Task: estimate the r2SCAN result for YSc3Al4N8 (Cm).
Answer: lattice constant a 9.757 Å, lattice constant b 4.475 Å and lattice constant c 8.481 Å

Q: What does r2SCAN give for tantalum on the vanadium site (9-fold site) in V3Al (P4/mmm) (Ta doping level: 16.7%)?
A: The lattice constant a is 3.112 Å, the lattice constant c is 5.954 Å, the mean distance from the doped site to its 9 nearest neighbours is 2.700 Å and the change in volume per atom is 4.860 %.